DFT results

CuMg$_{30}$AlO$_{32}$ (P4/mmm)
functional: r2SCAN
rms thermal displacement of Cu atoms parallel to c at 298 K: 0.112 Å
root mean square atomic displacement (Cu, ⊥ c, 298 K): 0.095 Å
rms thermal displacement of Mg atoms parallel to c at 298 K: 0.064 Å
root mean square atomic displacement (Mg, ⊥ c, 298 K): 0.063 Å
rms thermal displacement of Al atoms parallel to c at 298 K: 0.052 Å
root mean square atomic displacement (Al, ⊥ c, 298 K): 0.063 Å

Gd$_3$InO$_6$ (R$\bar{3}$)
functional: r2SCAN
mass-specific heat capacity at room temperature: 0.306 J/g·K

NaPd$_3$Si$_2$ (Imm2), conduction-band electrons
functional: HSE06 + spin-orbit coupling
Seebeck coefficient S at T = 900 K and doping concentration 1e+18 cm⁻³: -16 uV/K
Seebeck coefficient S at T = 900 K and doping concentration 1e+19 cm⁻³: -16 uV/K
Seebeck coefficient S at T = 900 K and doping concentration 1e+20 cm⁻³: -16 uV/K
Seebeck coefficient S at T = 900 K and doping concentration 1e+21 cm⁻³: -13 uV/K

V$_3$O$_6$(AsO$_4$) (P$\bar{4}$m2)
functional: r2SCAN
n (E ⊥ c): 2.392
refractive index for light polarized along the c axis: 1.821

Sr2HfRuO6 (I4/m)
functional: PBEsol+U
ε$_{inf}$: 6.51
ionic dielectric constant: 17.9
real part of the refractive index: 2.55
birefringence δ: 0.062
R (below E$_g$): 0.191
electronic polarizability volume: 19.7 Å³ per formula unit

CuAl$_3$P$_2$Se$_2$ (P$\bar{4}$m2)
functional: r2SCAN
vibrational Helmholtz energy A$_{vib}$ at 50 K: 46 meV atom⁻¹
vibrational Helmholtz energy A$_{vib}$ at 100 K: 43 meV atom⁻¹
vibrational Helmholtz energy A$_{vib}$ at 200 K: 29 meV atom⁻¹
vibrational Helmholtz energy A$_{vib}$ at 298 K: 6 meV atom⁻¹
vibrational Helmholtz energy A$_{vib}$ at 600 K: -106 meV atom⁻¹
vibrational Helmholtz energy A$_{vib}$ at 1000 K: -311 meV atom⁻¹

D023 HfAl$_3$
functional: r2SCAN
Eliashberg coupling constant λ: 0.23
percentage of the electron-phonon coupling constant λ from the three lowest branches: 21 %
SC transition temperature (Tc): 0.00 K
anisotropic T$_c$: 0.00 K
phonon-enhanced Sommerfeld coefficient: 3.0 mJ/(K² mol of formula units)
Fermi-level density of states g(E$_F$) summed over spin: 0.26 per eV per atom

HfCoAs (F-43m), at 300 K
functional: r2SCAN
median phonon MFP for thermal transport: 96 nm
median v$_g$ of heat-carrying phonons: 2.7 km/s
median heat-carrier lifetime: 33 ps

Ti$_3$B$_4$ (Immm), 300 K
functional: r2SCAN
median phonon MFP for thermal transport: 400 nm
median v$_g$ of heat-carrying phonons: 6.5 km/s
median heat-carrier lifetime: 60 ps

Be$_2$(BO$_3$)(OH)·H$_2$O (P1), conduction-band electrons
functional: HSE06 + spin-orbit coupling
Seebeck coefficient S at T = 900 K and doping concentration 1e+18 cm⁻³: -557 uV/K
Seebeck coefficient S at T = 900 K and doping concentration 1e+19 cm⁻³: -360 uV/K
Seebeck coefficient S at T = 900 K and doping concentration 1e+20 cm⁻³: -175 uV/K

Bi$_{14}$O$_{16}$(SeO$_4$)$_5$ (C2)
functional: r2SCAN
max. longitudinal piezo coefficient e: 0.70 C m⁻²
highest longitudinal piezoelectric charge constant d: 8.0 pC/N
maximum shear piezoelectric coefficient d: 11.6 pC/N
hydrostatic d coefficient magnitude: 2.3 pC/N
longitudinal piezoelectric g constant maximised over direction: 25.8 mV m/N
highest electromechanical coupling constant K² (thickness mode): 1.2 %

alpha-Hg$_3$S$_2$Cl$_2$
functional: r2SCAN+rVV10
distance between the nearest mercury and sulfur atoms: 2.42 Å
distance between the nearest mercury and chlorine atoms: 2.87 Å

Nb$_2$Ru$_3$Sn$_2$ (R3m), 300 K
functional: r2SCAN
median phonon MFP for thermal transport: 48 nm
median v$_g$ of heat-carrying phonons: 2.8 km/s
median heat-carrier lifetime: 14 ps

Ca$_{10}$(PO$_4$)$_6$S (P$\bar{3}$)
functional: r2SCAN
averaged Ca self-IFC: 119 N/m
averaged P self-IFC: 1026 N/m
averaged O self-IFC: 329 N/m
averaged S self-IFC: 90 N/m

Ba5P4 (Pnma)
functional: r2SCAN and r2SCAN+rVV10
ε$_s$: 22

half-Heusler TiCoSb
functional: r2SCAN
wavenumber of the most intense infrared band: 261 1/cm
IR intensity of the most intense mode: 2142 km/mol
total infrared absorption intensity: 2210 km/mol
ω$_{LO}$,max: 329 1/cm